{"formula": "N dangling bond bonded to two Ga and one Al, close to the interface of Si3N4 on polar Al0.25Ga0.75N faces", "case": "0.9 Å into the Al0.25Ga0.75N from interface 2, the N face, (000-1), of Al0.25Ga0.75N against Si3N4, total charge +1, reaction: N-H + H on an anion → bare N + H2", "xc": "r²SCAN", "remark": "one path at one site in one model; only H's modes are counted; not checked against measurements", "zero-point energy of the transition state minus that of the reactant state, with hydrogen [eV]": -0.298, "zero-point energy correction to the forward activation energy, with deuterium [eV]": -0.211, "change in reverse barrier height due to zero-point energy, H case [eV]": -0.037, "ΔE_ZPE,rev (D) [eV]": -0.026, "reaction ZPE change, products minus reactants, with ¹H [eV]": -0.261, "zero-point energy correction to the reaction energy, with deuterium [eV]": -0.185}
{"formula": "O dangling bond (backed by one Si) near the interface of SiO2 on pseudomorphically strained Si0.5Ge0.5(001) lattice-matched to Si", "case": "5.3 Å into the amorphous SiO2 from interface 1, total charge 0, reaction: O-H → bare O + H on a nearby anion", "xc": "r²SCAN", "remark": "one path at one site in one model; only H's modes are counted; not checked against measurements", "zero-point energy of the transition state minus that of the reactant state, with hydrogen [eV]": -0.088, "zero-point energy correction to the forward activation energy, with deuterium [eV]": -0.062, "change in reverse barrier height due to zero-point energy, H case [eV]": -0.092, "ΔE_ZPE,rev (D) [eV]": -0.065, "reaction ZPE change, products minus reactants, with ¹H [eV]": 0.004, "zero-point energy correction to the reaction energy, with deuterium [eV]": 0.003}
{"formula": "a Si dangling bond (backed by three O) near the interface of SiO2 on Si0.75Ge0.25(110) strained to Si", "case": "4.3 Å into the amorphous SiO2 from interface 2, total charge 0, reaction: Si• + HCl → Si-Cl + H", "xc": "r²SCAN", "remark": "one path at one site in one model; an end point may not be fully relaxed; a higher saddle may be missing; only H's modes are counted, with one too many at the saddle; not checked against measurements", "zero-point energy of the transition state minus that of the reactant state, with hydrogen [eV]": 0.007, "zero-point energy correction to the forward activation energy, with deuterium [eV]": 0.005, "change in reverse barrier height due to zero-point energy, H case [eV]": 0.180, "ΔE_ZPE,rev (D) [eV]": 0.127, "reaction ZPE change, products minus reactants, with ¹H [eV]": -0.172, "zero-point energy correction to the reaction energy, with deuterium [eV]": -0.122}
{"formula": "AsGaIn≡As• centre near the interface of Al2O3 on As-terminated In0.5Ga0.5As(001)", "case": "1.3 Å into the In0.5Ga0.5As from interface 1, the upper As-terminated (001) face of In0.5Ga0.5As against Al2O3, total charge 0, reaction: As• + NH3 → As-NH2 + H", "xc": "r²SCAN", "remark": "one path at one site in one model; the released atom ends up bonded, not free; an end point may not be fully relaxed; may include a change elsewhere in the stack; more than one step, with one saddle converged; the path dips below its end; only H's modes are counted; not checked against measurements", "zero-point energy of the transition state minus that of the reactant state, with hydrogen [eV]": -0.189, "zero-point energy correction to the forward activation energy, with deuterium [eV]": -0.134, "change in reverse barrier height due to zero-point energy, H case [eV]": -0.047, "ΔE_ZPE,rev (D) [eV]": -0.033, "reaction ZPE change, products minus reactants, with ¹H [eV]": -0.143, "zero-point energy correction to the reaction energy, with deuterium [eV]": -0.101}